Crystal; System; Functional; Remark; Harmonic wavenumber [cm-1]; Harmonic wavenumber with D in place of H [cm-1]
amorphous InGaZnO4 with 6.9 OH per nm²; "band of the skeletal bend at Al bonded to two Cl and two O (mixed with the Al-Cl stretch of Cl bonded to Al and In; Zn-O stretch of O bonded to Al and two Zn; one mode per cell) at the reacting site before the step O-AlCl2* + H2O → O-AlCl(OH)* + HCl (earlier: AlCl3 monomer binds at O-H and loses Cl as HCl), 1.2 nm² cell"; r2SCAN+rVV10; "such values missed their lab check in r2SCAN+rVV10; one small patch, and a learned potential made the glass; less sure, as it couples to atoms that were held"; 447; 444